Formula; Space group; Case; Theory; Remark; Isotropic ¹⁷⁷Hf hyperfine coupling a [MHz]; Axial ¹⁷⁷Hf hyperfine coupling b (A∥ = a + 2b) [MHz]
monoclinic hafnium oxide; P21/c; Ti at an interstitial site (Ti_i), charge +3, spin 1/2, about C1 symmetry, nucleus: Hf with 7 O at 2.00 to 2.29 Å, 3.17 Å from the atom with the most spin; HSE06 hybrid DFT; "hardly checked against measurements for such a metal; the isotropic part lacks core polarization"; 10.6; 0.37